Simulation summary

| formula | symmetry | system | theory | remark | total spin magnetic moment of the cell [Bohr magnetons] | max. atomic spin moment ms [Bohr magnetons] |
|---|---|---|---|---|---|---|
| Zn₃SSe₂ | P3m1 | As_S center, 1 in 4 | r2SCAN | doubtful | 0.444 | 0.092 |